Calculated properties

| Compound | Symmetry | Theory | Volume-specific absorption cross-section σ_abs/V of a small sphere in H₂O (400–700 nm) [μm²/μm³] | Volume-specific absorption cross-section σ_abs/V of a small sphere in H₂O (700–1350 nm) [μm²/μm³] |
|---|---|---|---|---|
| CaC2-type LuC2 | - | DFT-r2SCAN | 79 | 0.96 |
| hexagonal Ir7Sn4B3 | #176 | DFT-r2SCAN | 13 | 4.6 |
| Dy3Ru2Ge3 | Cmcm | DFT-r2SCAN | 14 | 5.4 |
| tetragonal MgTiIr2 | #123 | DFT-r2SCAN | 10 | 3.8 |
| orthorhombic La2SnP | #63 | r2SCAN+rVV10 | 12 | 6.5 |
| tetragonal SrFeRuGe2 | #119 | DFT-r2SCAN | 14 | 5.6 |
| orthorhombic CaAu5Ge2 | #71 | DFT-r2SCAN | 20 | 5.5 |
| tetragonal Ti4MoC4 | #87 | DFT-r2SCAN | 13 | 6.4 |
| MgHf3Zn4 | Pmmm | DFT-r2SCAN | 14 | 4.3 |
| monoclinic Sr2LaSe3 | #12 | r2SCAN+rVV10 | 4.2 | 26 |
| tetragonal Sc5Mg2Rh2Pt | #127 | DFT-r2SCAN | 21 | 5.3 |
| cubic ZrCoNiGa | #216 | DFT-r2SCAN | 11 | 2.9 |